DFT results

Q: What does r2SCAN meta-GGA give for a Ga interstitial in GePt5 (space group #12)?
A: The change in total magnetization of the cell upon insertion of one Ga atom is 0.00 Bohr magnetons.